Within rev-vdW-DF2, diethylzinc (DEZ) adsorbed on the bare ZrN(100) surface (undissociated, 0.73 molecules/nm²) is found to have a shortest bond from adsorbate Zn to surface N of 2.06 Å.